Simulation summary

crystal	system	method	remark	ΔE_FS vs. DB⁰ + NH3(g) [eV]
near-interface Si dangling bond with three O neighbours in SiO2/Si(001) (model 3)	3.6 Å into the amorphous SiO2 from interface 2, total charge 0, reaction: Si• + NH3 → Si-NH2 + H	HSE	one path at one site in one model; the bonds that change differ from those named; the products have a lower arrangement; not checked against measurements	-0.05
SiO2/Si0.75Ge0.25(001) strained to Si	Si dangling bond (backed by two Si and one Ge, a centre of the Pb family) near the interface, 0.9 Å into the Si0.75Ge0.25 from interface 1, total charge 0, reaction: Si• + NH3 → Si-NH2 + H	r²SCAN+rVV10	one path at one site in one model; the bonds that change differ from those named; the released atom ends up bonded, not free; may include a change elsewhere in the stack; the products have a lower arrangement; not checked against measurements	-0.15
a Si dangling bond (backed by two Si and one O) near the interface of HfO2/SiO2 on Si(001)	0.6 Å into the Si from interface 1, the upper (001) face of Si against SiO2, total charge 0, reaction: Si• + NH3 → Si-NH2 + H	r²SCAN	one path at one site in one model; the bonds that change differ from those named; the released atom ends up bonded, not free; may include a change elsewhere in the stack; the products have a lower arrangement; not checked against measurements	-0.46
a Si dangling bond (backed by three C) near the interface of SiO2 on the polar faces of 4H-SiC	0.8 Å into the 4H-SiC from interface 1, the Si face, (0001), of 4H-SiC against SiO2, total charge 0, reaction: Si• + NH3 → Si-NH2 + H	r²SCAN	one path at one site in one model; an end point may not be fully relaxed; not checked against measurements	1.94